First-principles data

Crystal & System & Theory & Remark & Result \\
\hline
an isolated pair of neutral Kr and W atoms & lowest electronic state found, relative to the separate atoms & scalar-relativistic Hartree-Fock & not checked against measurements & V(r = 0.8 Å) 561.3 eV; V(r = 0.9 Å) 353.0 eV; V(r = 1 Å) 228.2 eV \\
isolated Br⁰–Re⁰ atom pair & lowest electronic state found, relative to the separate atoms & scalar-relativistic r2SCAN & not checked against measurements; lacks spin-orbit coupling, which matters here & V(r = 1.8 Å) 2.530 eV; V(r = 2 Å) -1.421 eV; V(r = 2.2 Å) -2.701 eV \\
isolated Mo⁰–Tl⁰ atom pair & lowest electronic state found, relative to the separate atoms & scalar-relativistic r2SCAN & not checked against measurements & V(r = 0.4 Å) 7772.6 eV; V(r = 0.45 Å) 5424.6 eV; V(r = 0.5 Å) 3880.4 eV; V(r = 0.6 Å) 2138.7 eV; V(r = 0.7 Å) 1248.8 eV; V(r = 0.8 Å) 742.6 eV \\
an isolated pair of neutral Cu and Ta atoms & lowest electronic state found, relative to the separate atoms & scalar-relativistic ωB97M-V & not checked against measurements; lacks spin-orbit coupling, which matters here & V(r = 1.6 Å) 7.904 eV; V(r = 1.8 Å) 2.429 eV; V(r = 2 Å) 0.005 eV; V(r = 2.2 Å) -1.029 eV \\
isolated Se⁰–Pd⁰ atom pair & lowest electronic state found, relative to the separate atoms & scalar-relativistic r2SCAN & not checked against measurements; the basis may hold a barely bound electron too tightly & V(r = 0.35 Å) 6430.3 eV \\
isolated Sr⁰–Sn⁰ atom pair & lowest electronic state found, relative to the separate atoms & scalar-relativistic LDA & not checked against measurements & V(r = 2.2 Å) 1.849 eV; V(r = 2.4 Å) 0.180 eV; V(r = 2.6 Å) -0.995 eV; V(r = 2.8 Å) -1.552 eV \\
isolated Ne⁰–As⁰ atom pair & lowest electronic state found, relative to the separate atoms & scalar-relativistic CCSD(T) & not checked against measurements & V(r = 1.6 Å) 5.108 eV; V(r = 1.8 Å) 3.249 eV; V(r = 2 Å) 1.936 eV; V(r = 2.2 Å) 1.053 eV; V(r = 2.4 Å) 0.563 eV; V(r = 2.6 Å) 0.296 eV \\
an isolated pair of neutral Ca and Nb atoms & lowest electronic state found, relative to the separate atoms & scalar-relativistic LDA & not checked against measurements & V(r = 0.25 Å) 8703.0 eV; V(r = 0.3 Å) 5750.2 eV; V(r = 0.35 Å) 3982.9 eV; V(r = 0.4 Å) 2747.5 eV; V(r = 0.45 Å) 1960.3 eV; V(r = 0.5 Å) 1444.5 eV \\
an isolated pair of neutral Ag and W atoms & lowest electronic state found, relative to the separate atoms & scalar-relativistic r2SCAN & not checked against measurements & V(r = 0.9 Å) 407.8 eV; V(r = 1 Å) 249.2 eV \\
isolated Si⁰–Os⁰ atom pair & lowest electronic state found, relative to the separate atoms & scalar-relativistic ωB97M-V & not checked against measurements & V(r = 0.25 Å) 9915.1 eV; V(r = 0.3 Å) 6324.6 eV; V(r = 0.35 Å) 4241.2 eV; V(r = 0.4 Å) 2951.6 eV; V(r = 0.45 Å) 2096.1 eV; V(r = 0.5 Å) 1510.9 eV \\
isolated C⁰–Na⁰ atom pair & lowest electronic state found, relative to the separate atoms & scalar-relativistic Hartree-Fock & not checked against measurements & V(r = 0.7 Å) 67.11 eV; V(r = 0.8 Å) 42.54 eV; V(r = 0.9 Å) 28.72 eV; V(r = 1 Å) 20.45 eV; V(r = 1.1 Å) 14.96 eV; V(r = 1.2 Å) 11.02 eV \\
isolated Ag⁰–Ir⁰ atom pair & lowest electronic state found, relative to the separate atoms & scalar-relativistic r2SCAN & not checked against measurements & V(r = 0.9 Å) 433.2 eV; V(r = 1 Å) 266.3 eV \\
pair of neutral In atoms in vacuum & lowest electronic state found, relative to the separate atoms & scalar-relativistic Hartree-Fock & not checked against measurements & V(r = 2.4 Å) 0.523 eV; V(r = 2.6 Å) -0.055 eV \\
isolated Mg⁰–Sr⁰ atom pair & lowest electronic state found, relative to the separate atoms & scalar-relativistic Hartree-Fock & not checked against measurements & V(r = 0.2 Å) 8677.1 eV; V(r = 0.25 Å) 5420.0 eV; V(r = 0.3 Å) 3539.1 eV; V(r = 0.35 Å) 2417.3 eV; V(r = 0.4 Å) 1724.7 eV; V(r = 0.45 Å) 1276.6 eV \\
isolated B⁰–Nb⁰ atom pair & lowest electronic state found, relative to the separate atoms & scalar-relativistic Hartree-Fock & not checked against measurements & V(r = 1.5 Å) 2.989 eV; V(r = 1.6 Å) 1.730 eV \\
isolated Ca⁰–Ru⁰ atom pair & lowest electronic state found, relative to the separate atoms & scalar-relativistic CCSD(T) & not checked against measurements; less sure, as one determinant describes the pair poorly & V(r = 2 Å) -0.320 eV \\
an isolated pair of neutral Zr and Sn atoms & lowest electronic state found, relative to the separate atoms & scalar-relativistic Hartree-Fock & not checked against measurements & V(r = 1.3 Å) 75.29 eV; V(r = 1.4 Å) 52.15 eV; V(r = 1.5 Å) 35.93 eV; V(r = 1.6 Å) 24.78 eV; V(r = 1.8 Å) 11.85 eV; V(r = 2 Å) 5.360 eV \\
isolated Cl⁰–Ge⁰ atom pair & lowest electronic state found, relative to the separate atoms & scalar-relativistic PBE0 & not checked against measurements & V(r = 0.2 Å) 10194.2 eV; V(r = 0.25 Å) 6286.8 eV; V(r = 0.3 Å) 4055.8 eV; V(r = 0.35 Å) 2748.4 eV; V(r = 0.4 Å) 1949.1 eV; V(r = 0.45 Å) 1434.1 eV \\
an isolated pair of neutral Lu and Os atoms & lowest electronic state found, relative to the separate atoms & scalar-relativistic ωB97M-V & not checked against measurements & V(r = 1 Å) 260.3 eV \\
isolated I⁰–Re⁰ atom pair & lowest electronic state found, relative to the separate atoms & scalar-relativistic r2SCAN & not checked against measurements; lacks spin-orbit coupling, which matters here & V(r = 2 Å) 1.670 eV; V(r = 2.2 Å) -1.245 eV; V(r = 2.4 Å) -2.260 eV \\
isolated Sc⁰–Nb⁰ atom pair & lowest electronic state found, relative to the separate atoms & scalar-relativistic MP2 & not checked against measurements; far from CCSD(T), as second order isn't enough & V(r = 1.4 Å) 14.66 eV; V(r = 1.5 Å) 7.259 eV; V(r = 1.6 Å) 2.789 eV \\
isolated Mg⁰–Y⁰ atom pair & lowest electronic state found, relative to the separate atoms & scalar-relativistic ωB97M-V & not checked against measurements & V(r = 1.8 Å) 7.152 eV; V(r = 2 Å) 4.159 eV; V(r = 2.2 Å) 2.421 eV; V(r = 2.4 Å) 1.423 eV; V(r = 2.6 Å) 0.836 eV; V(r = 2.8 Å) 0.365 eV \\
an isolated pair of neutral V and Zr atoms & lowest electronic state found, relative to the separate atoms & scalar-relativistic ωB97M-V & not checked against measurements & V(r = 0.25 Å) 9560.8 eV; V(r = 0.3 Å) 6345.5 eV; V(r = 0.35 Å) 4279.0 eV; V(r = 0.4 Å) 2950.0 eV; V(r = 0.45 Å) 2114.0 eV; V(r = 0.5 Å) 1554.4 eV \\
isolated B⁰–Si⁰ atom pair & lowest electronic state found, relative to the separate atoms & scalar-relativistic CCSD(T) & not checked against measurements & V(r = 0.3 Å) 796.7 eV; V(r = 0.35 Å) 563.2 eV; V(r = 0.4 Å) 404.1 eV; V(r = 0.45 Å) 294.6 eV; V(r = 0.5 Å) 218.5 eV; V(r = 0.6 Å) 126.8 eV \\